PBEsol predicts that intermetallic CoAl2 (P-3m1) has a lowest optical phonon at the zone centre (negative if imaginary) of 173.7 cm⁻¹.
r2SCAN gives YSc2InN4 (I4/mmm) (+6.75% shear strain between [110] and [001]) (remark: doubtful: two programs disagree under PBEsol) a lowest optical phonon at the zone centre (negative if imaginary) of 123.6 cm⁻¹.
PBE predicts that Nb2Se5 (niobium selenide) (I4/mmm) has a lowest optical phonon at the zone centre (negative if imaginary) of -32.87 cm⁻¹.
PET-MAD-S 1.6 (machine-learned potential) predicts that ordered Sc0.5In0.5N (P4/mmm) (+0.5% uniaxial strain along [110]) has a lowest optical phonon at the zone centre (negative if imaginary) of 166.3 cm⁻¹.
LDA predicts that MgZn2-type BaMg2 has a lowest optical phonon at the zone centre (negative if imaginary) of 49.47 cm⁻¹.
SevenNet-0 (machine-learned potential) gives intermetallic Pd2NiSn (Pmmn) a lowest optical phonon at the zone centre (negative if imaginary) of 65.82 cm⁻¹.
PBEsol predicts that ordered Zr0.5Hf0.5O2 (P21/c) has a lowest optical phonon at the zone centre (negative if imaginary) of 85.80 cm⁻¹.
r2SCAN predicts that La4Y2O9 (lanthanum yttrium oxide) (R3) (+1% biaxial strain in the (0001) plane) has a lowest optical phonon at the zone centre (negative if imaginary) of 83.21 cm⁻¹.
SevenNet-l3i5 (machine-learned potential) gives diniobium pentoxide (C2/m) a lowest optical phonon at the zone centre (negative if imaginary) of 88.93 cm⁻¹.
MACE-MPA-0 (machine-learned potential) gives ordered Na0.5K0.5Ta0.5Nb0.5O3 (R3) a lowest optical phonon at the zone centre (negative if imaginary) of 118.8 cm⁻¹.
MACE-MPA-0 (machine-learned potential) predicts that Sr2BiNbO6 (Pmm2) has a lowest optical phonon at the zone centre (negative if imaginary) of -69.55 cm⁻¹.
SevenNet-0 (machine-learned potential) predicts that Ni2CuInBi (P3m1) has a lowest optical phonon at the zone centre (negative if imaginary) of 58.96 cm⁻¹.
r2SCAN gives a sheet of Sb2Se2Te (-1.5% biaxial strain in its plane) a lowest optical phonon at the zone centre (negative if imaginary) of 53.61 cm⁻¹.
PET-OMat-S (machine-learned potential) predicts that a sheet of WTeSe has a lowest optical phonon at the zone centre (negative if imaginary) of 77.37 cm⁻¹.
PBEsol gives a sheet of GeSe (+1% biaxial strain in its plane) a lowest optical phonon at the zone centre (negative if imaginary) of 70.77 cm⁻¹.
PET-OMat-S (machine-learned potential) predicts that NiPdSi (nickel palladium silicide) (F-43m) (on the lattice of PtPdSi) has a lowest optical phonon at the zone centre (negative if imaginary) of 159.8 cm⁻¹.
PET-MAD-S 1.6 (machine-learned potential) gives Si2GeSn (Pmm2) a lowest optical phonon at the zone centre (negative if imaginary) of 89.30 cm⁻¹.
rev-vdW-DF2 gives WSnTe4 (P-6m2) a lowest optical phonon at the zone centre (negative if imaginary) of 12.63 cm⁻¹.
PBE gives LiSbSe2 (Cm) a lowest optical phonon at the zone centre (negative if imaginary) of 35.05 cm⁻¹.
LDA gives yttrium monoaluminate (R-3c) (-3.6% uniaxial strain along [0001]) a lowest optical phonon at the zone centre (negative if imaginary) of 98.01 cm⁻¹.
r2SCAN predicts that GeSi3 (P3m1) has a lowest optical phonon at the zone centre (negative if imaginary) of 94.07 cm⁻¹.
PBEsol gives a sheet of NbCoTe2 (niobium cobalt telluride) (-1% biaxial strain in its plane) a lowest optical phonon at the zone centre (negative if imaginary) of 49.43 cm⁻¹.
r2SCAN predicts that Mg2SSe (P4/mmm) (+0.75% uniaxial strain along [110]) has a lowest optical phonon at the zone centre (negative if imaginary) of 101.3 cm⁻¹.
Stillinger-Weber (force field) predicts that ordered Cd0.5Hg0.5S0.5Te0.5 (R3m) (at 0.5 GPa) has a lowest optical phonon at the zone centre (negative if imaginary) of 55.90 cm⁻¹.